When tetragonal CuAu7 intermetallic (I4/mmm) is calculated with DFT (r2SCAN), the net spin moment is 0.00 μB per atom. We ran r2SCAN+rVV10 on monoclinic lutetium scandium telluride (Lu3ScTe6) (C2/m) and found that its net spin moment is 0.00 μB per atom. When rhombohedral sodium cobalt chromium sulfide (NaCo2CrS4) (R-3m) is calculated with DFT (r2SCAN), the net spin moment is 0.00 μB per atom. We ran DFT (r2SCAN) on orthorhombic niobium nickel boride (NbNiB) (Cmcm) and found that its net spin moment is 0.00 μB per atom.